Simulation summary

According to PET-OMat-S (machine-learned potential), P substituting for B in LuFe4B (space group P6/mmm) (1 in 6) has an energy of substitution of -0.64 eV.
According to rev-vdW-DF2, ZrSn3S8 (space group P2/m) has a lattice constant a of 8.590 Å, a b-axis length of 3.673 Å, a c of 8.776 Å, a density of 4.238 g cm⁻³, an average nearest-neighbor distance of 2.578 Å and a lattice angle β of the conventional cell of 95.05 °.
At the SevenNet-l3i5 (machine-learned potential) level, La4 Pt4 Sr1 (space group I4/m, no. 87) shows a formation energy of -1.05 eV/atom.
According to DFT (r2SCAN), Au3 Bi1 In3 Sb2 (space group P3m1, no. 156) (remark: doubtful) has a mean density of states in a window of roughly ±0.2 eV centred on E_F of 0.385 states/eV per atom.
At the BEEF-vdW level, Au1 Ba1 O2(11-20) surface (space group R-3m, no. 166) (8.4 Å slab) shows a theoretical energy gap of 0.00 eV.
At the DFT (r2SCAN) level, a neutral Pt vacancy (site 1 of 3) in Al1 Ge3 La2 Pt4 (space group P-4m2, no. 115) (30-atom cell, chemical potentials of the pure elements) shows an energy of formation of 1.32 eV.
At the DFT (r2SCAN) level, ordered Cu2Sn0.5Ge0.5Te3 (space group Cm, no. 8) shows a density of 6.038 g cm⁻³, an average nearest-neighbor distance of 2.585 Å, a lattice constant a of 7.399 Å, a b-axis length of 12.83 Å, a c of 7.399 Å and a lattice angle β of the conventional cell of 108.4 °.
According to DFT (LDA), a Na dopant on a Cd site in cadmium diarsenide (CdAs2) (space group I4_122, no. 98) (1/8 substitution) has a theoretical largest energy gap near the Fermi level of 0.336 eV and a theoretical E_LUMO − E_HOMO of 0.000 eV. In the lab, undoped CdAs2 (I4122) shows a band gap of 1.0 eV (298 K).
According to DFT (LDA), a neutral S vacancy (next to 1 Sn and 2 Ta) in a sheet of S8 Sn2 Ta1 Ti1 (36-atom supercell) (remark: doubtful) has a vacuum work function of 5.70 eV.
According to PET-OMat-S (machine-learned potential), Rh4 Sc3 Zn1 (space group R-3m, no. 166) has a formation energy of -0.89 eV/atom.
According to DFT (PBEsol), a neutral Cu-on-Fe antisite in FeCuO3 (space group R-3) (40-atom cell) (remark: not the ground state; doubtful: the moment doesn't fit the electron count, so bands are partly filled on this k-mesh) has a net spin magnetisation per cell of 16.31 μ_B and a maximum site-projected spin moment of 1.799 μ_B.
At the DFT (PBEsol) level, a Ru dopant on a Fe site in Eu1 Fe2 Si2 (space group I4/mmm, no. 139) (1/10 substitution) (remark: doubtful) shows a lattice constant a of 3.947 Å, a c of 9.782 Å, a ⟨d_NN⟩ (dopant site, 4-fold coordination) of 2.325 Å and a volumetric strain based on volume per atom of 1.279 %.
According to DFT (LDA), Cu1 Ge1 P1 Se1(11-20) surface (space group R3m, no. 160) (13.4 Å slab) (remark: doubtful: it includes the strain energy of another functional's geometry) has a specific surface energy of 0.70 J/m².
According to hybrid DFT (HSE06), Fe2 Ge1(110) surface (space group I4/mmm, no. 139) (10.8 Å slab) has a vacuum work function of 4.30 eV.
According to PBEsol+DMFT, a B dopant on a P site (site 1 of 3) in Co12 P7 Zr2 (space group P-6, no. 174) (1/14 substitution) has a maximum long-time d-shell magnetic moment in the paramagnetic phase of 0.453 μ_B and a largest unscreened (instantaneous) d-shell local moment of 1.458 μ_B.
At the vdW-DF-cx level, D019 WIr3 (space group P63/mmc) shows a mean density of states in a window of roughly ±0.4 eV centred on E_F of 0.575 states/eV per atom.
According to PBEsol+D3, a two-dimensional structure of As1 Sb1 Te3 (space group Pnma, no. 62) (1 ML) has an ionisation energy of 4.61 eV.
At the DFT (r2SCAN) level, Co2 Ni5 Pt2 (space group C2/m, no. 12) shows a longitudinal wave velocity of the polycrystalline aggregate of 5.225 km s⁻¹, a shear sound speed (polycrystalline) of 2.688 km s⁻¹ and a Debye temperature derived from elastic moduli of 393.7 K.
At the HISS level, a neutral Fe vacancy (7-fold site) in Y3Fe8Ni (space group R-3m) (36-atom cell) shows a maximum site-projected spin moment of 3.011 μ_B.
At the DFT (PBEsol) level, Ba3 Cu2 O6(101) surface (space group I4/mmm, no. 139) (11.5 Å slab) shows a mean density of states in a window of roughly ±0.2 eV centred on E_F of 0.774 states/eV per atom.
According to DFT (r2SCAN), neutral interstitial H in Al5 As5 In1 Sb1 (space group Cm, no. 8) (36-atom supercell) has a maximum atomic displacement in the host lattice of 0.523 Å.
According to r²SCAN+D3(BJ), a Cl dopant on a Se site (next to 3 Nb) in Mo3 Nb1 S4 Se4 (space group P-6m2, no. 187) (1/16 substitution) has a lattice constant a of 3.266 Å, a c of 25.21 Å, a ⟨d_NN⟩ (dopant site, 3-fold coordination) of 2.534 Å and a volumetric strain based on volume per atom of -0.248 %.
At the HSE06+D3(BJ) level, an I dopant on a Se site (next to 6 Bi) in Bi5 Sb1 Se2 Te7 (space group P1, no. 1) (1/4 substitution) shows a theoretical E_LUMO − E_HOMO of 0.000 eV.
At the DFT (r2SCAN) level, Pt1 Rh1 W1 (space group Imm2, no. 44) shows a formation energy of -0.31 eV/atom.
At the PET-OMAD-S (machine-learned potential) level, ordered InAs0.5Sb0.5(110) surface (space group I-42d, no. 122) (8.9 Å slab) shows a specific surface energy of 0.46 J/m².
At the DFT (r2SCAN) level, Fe4 Ni3 Pt1(11-20) surface (space group R3m, no. 160) (6.4 Å slab) (remark: doubtful: the cells may differ in a second way, such as a distortion that only some of them made, so their differences needn't come from the stated change) shows a maximum site-projected spin moment of 3.255 μ_B.
At the LDA (VWN) level, Ca1 In2 Pd1(001) surface (space group Cmcm, no. 63) (7.7 Å slab) (remark: doubtful) shows a mean density of states in a window of roughly ±0.2 eV centred on E_F of 0.629 states/eV per atom.
According to DFT (r2SCAN), a sheet of Pt2Se3Te has an electron affinity χ of 4.86 eV.
According to MS1, Ni1 Ru1 W2(100) surface (space group I4/mmm, no. 139) (5.7 Å slab) (remark: doubtful: it includes the strain energy of another functional's geometry) has a specific surface energy of 3.50 J/m².
According to DFT (r2SCAN), a neutral Ga self-interstitial in As3 Ga4 N1 (space group Amm2, no. 38) (32-atom supercell) has a maximum atomic displacement in the host lattice of 1.618 Å.
According to DFT (r2SCAN), a neutral P vacancy (next to 4 Al) in Al5 In1 P6 (space group C222, no. 21) (24-atom supercell) has a mean outward relaxation of the nearest neighbours around the defect of -0.127 Å and a maximum atomic displacement in the host lattice of 0.395 Å.
According to DFT (PBEsol), a Co dopant on a Ni site in Mg2 Ni1 Pd1 (space group P4/mmm, no. 123) (Co doping level: 25%) has a mean density of states in a window of roughly ±0.4 eV centred on E_F of 0.438 states/eV per atom, a spin polarization near the Fermi level of -4.61 %, a net spin magnetisation per cell of 0.231 μ_B and a maximum site-projected spin moment of 0.350 μ_B.